Simulation summary

* (112̄0)-oriented SnSi₂Ge₃ surface in P3m1, hydrogen-terminated film, 8.1 Å thick: WC ionization energy 4.50 eV
* ZnHgSSe in P3m1: PET-OMAD-S (machine-learned potential) energy of formation -0.42 eV/atom
* Al₂Ga₃InAs₂N₄ in Cm: WC density of states within about 0.4 eV of the Fermi level 0.126 states/eV per atom, energy of mixing from InGa3Al2N6 and InGa3Al2As6 in the Cm structure 232.8 meV/atom
* (100)-oriented Mo₅W surface in C2/m, 7.7 Å thick layer: rev-vdW-DF2 calculated band gap 0.00 eV
* W2MoS5Se, sheet: r2SCAN+D3(BJ) (remark: doubtful) ionization energy 6.03 eV
* Au2AgSn in Cmcm, (001) surface, 12.3 Å film: GGA-PBEsol mean distance to the nearest neighbour 2.916 Å, distance between the film's outermost nuclei 9.807 Å, shortest distance between two atoms 2.896 Å
* Na₂Sb₂Te₃Se in Pm: GGA-PBEsol mean distance from Te to its 6 nearest neighbours 3.130 Å, mean distance from Se to its 6 nearest neighbours 2.988 Å
* PdPt2SeS5, sheet: r²SCAN (remark: doubtful) ionization energy 6.57 eV
* ZnSiO₃ in C2/m, point defect V_Zn[0], 30-atom supercell, referenced to the pure elements: MACE-MPA-0 (machine-learned potential) defect formation energy 5.24 eV
* SnIn in P4/mmm: MACE-MPA-0 (machine-learned potential) (remark: doubtful: it relaxed to a cell whose proportions differ from the given one's by over 8%) volume 27.4 Å³/atom
* RhAsI in P3m1, sheet, 2 layers: PBE+D3(BJ) mean distance to the nearest neighbour 2.559 Å, mean spacing of the layers 5.426 Å
* SnGe₄STe₄ in R3m: SCAN (remark: doubtful: it includes the strain energy of another functional's geometry) energy of formation -0.11 eV/atom
* CuTe, point defect Cl_Te in a sheet, doped with 25% chlorine: GGA-PBE (remark: doubtful) work function 4.88 eV
* (112̄0)-oriented SiC surface in R3̄m, 4.6 Å thick layer: GGA-PBE surface energy 2.24 J/m2; vs experiment: SiC (phase not stated): mean surface energy 2.8 J/m² (ceramic)
* TaSi4C5 in P3m1: GFN1-xTB (tight binding) density of states within about 0.4 eV of the Fermi level 0.230 states/eV per atom
* AlFe₂B₂ MAB phase, point defect V_Al[0], 25-atom simulation cell: rSCAN density of states within about 0.4 eV of the Fermi level 0.405 states/eV per atom, spin polarisation near the Fermi level -5.33 %, net spin moment of the cell 13.89 μB, largest spin moment on one atom 1.555 μB
* SnCdP₂ chalcopyrite: GGA-PBEsol calculated band gap 0.36 eV; vs experiment: band gap 1.16 eV (300 K, reflectance spectra)
* 10H-PbI₂, nanosheet, thickness 1 layer: PBE+D3(BJ) mean distance to the nearest neighbour 3.245 Å, height between the outermost atoms 3.812 Å, lattice constant a 4.549 Å
* Si₂GeSn in P3m1, point defect Sb_Sn (site 2 of 2), substituted fraction x = 1/8: GGA-PBEsol density of states within about 0.4 eV of the Fermi level 0.139 states/eV per atom
* Ga₂Al₂CdMgO₈ in Imm2: GGA-PBEsol energy of mixing from MgCdGa4O8 and MgCdAl4O8 in the F-43m structure 4.670 meV/atom
* Ga₂Y, (112̄0) thin film, ca. 13 Å thick, outermost gallium exchanged for silicon: r²SCAN work function 4.09 eV
* Al₂NP in P3m1, point defect Si_P, substituted fraction x = 1/9: GGA-PBEsol (remark: doubtful) substitution energy 2.23 eV
* Cs3La3Si2I4 in Cc, neutral Si vacancy (site 1 of 2), 24-atom cell: GGA-PBE net spin moment of the cell 2 μB, largest spin moment on one atom 0.209 μB
* SnMo3S8 in P-6m2, neutral Sn-on-S antisite (site 3 of 4), 36-atom cell, from the pure elements: PBE+D3(BJ) defect formation energy 2.85 eV